near-interface H interstitial in the o-Hf0.5Zr0.5O2(100)/a-Al2O3 stack, 0.2 Å into the orthorhombic Hf0.5Zr0.5O2 from interface 2, bonded to 1 O at charge +1, bonded to 1 Al at charge -1 by HSE06 hybrid DFT (remark: one site in one model; its depth differs with its charge; this method missed its lab check) => ε(+1/-1) − E_VBM (orthorhombic Hf0.5Zr0.5O2) 3.77 eV, (+1/-1) transition level below the conduction band minimum of orthorhombic Hf0.5Zr0.5O2 1.79 eV, thermodynamic transition level ε(+1/-1) relative to the valence band maximum of amorphous Al2O3 3.30 eV, trap depth below the conduction band of amorphous Al2O3, +1/-1 transition 2.14 eV
V_O + 2H defect close to the orthorhombic Hf0.5Zr0.5O2(100)/amorphous SiO2 interface, 5.9 Å into the orthorhombic Hf0.5Zr0.5O2 from interface 1 by HSE06 hybrid DFT (remark: one site in one model; a metastable level; this method missed its lab check) => ε(+2/+1) − E_VBM (orthorhombic Hf0.5Zr0.5O2) 4.73 eV, ε(+1/0) − E_VBM (orthorhombic Hf0.5Zr0.5O2) 2.11 eV